Computed values

[AM05] Ca₂Pd₃Sb₂ (space group C2/m, no. 12), neutral antisite Sb on the Ca sublattice (Sb(Ca)), 28-site supercell: density of states within about 0.4 eV of the Fermi level = 0.404 states/eV per atom
[DFT (LDA)] Ag2V3S6Se (space group P31m), neutral Ag-on-V antisite, 36-atom cell: density of states within about 0.4 eV of the Fermi level = 0.351 states/eV per atom